Computed values

LAK on r²SCAN geometries run on amorphous InGaZnO4 of low density (5.53 g/cm³), H atom (of a hydroxyl; nearest O at 0.982 and 1.74 Å; its O has Ga at 2.09 Å (which has 5 O), In at 2.32 Å (5 O), In at 2.49 Å (6 O)) at interstitial H (charge -1; as a hydroxyl; nearest metals Ga at 2.6 Å, Ga at 2.7 Å, Zn at 2.8 Å, In at 2.9 Å and In at 3.0 Å) (remark: such values missed their lab check, which had only other elements; a learned potential made the glass; metals trap two of the electrons, and in HSE06 such forms are almost never as stable as charge +1; includes a lasting rearrangement of the glass) finished: ²H quadrupole coupling C_Q (eQV_zz/h) = 0.237 MHz, asymmetry parameter of the nuclear quadrupole interaction = 0.02